Computed values

rhombohedral Ba4SrTe5 in R-3m, uniaxial [0001] strain of +3.6% by SevenNet-0 (machine-learned potential) => cell volume per atom 43.2 A^3/atom
TlPSSe2 in Immm by B3PW91 => cell volume per atom 29.6 A^3/atom